Simulation summary

Compound & Symmetry & System & Method & Remark & Result & experiment \\
\hline
Li2GaAlO4 & C2221 & Ti substituting for Al, 12.5% Ti & DFT (PBEsol) & - & largest spin moment on one atom 0.400 μB & - \\
Na3YIn2S6 & C2/m, monoclinic & - & DFT (r2SCAN) & - & volume 21.5 Å³ per atom & - \\
wurtzite AlN (10-10) & P63mc, hexagonal & 8.1 Å film & HSE06@PBE & - & calculated smallest direct gap 3.828 eV & bulk AlN (2H, P63mc): band gap = 6.2 eV (direct) \\
Na3Ag2Cl5 (0 1 0) & Immm, orthorhombic & 5.5 Å film & DFT (PBE) & doubtful: it includes the strain energy of another functional's geometry & surface energy 0.10 J/m² & - \\